Computed values

At the HSE06 on r2SCAN geometries level, an In atom (bonded to 5 O at 2.07 to 2.25 Å) in amorphous InGaZnO4 of low density (5.24 g/cm³) (defect-free, quenched sample 6) (remark: such values missed their lab check, which had only other elements; a learned potential made the glass) shows a ¹¹⁵In NMR quadrupolar coupling parameter C_Q of -315 MHz.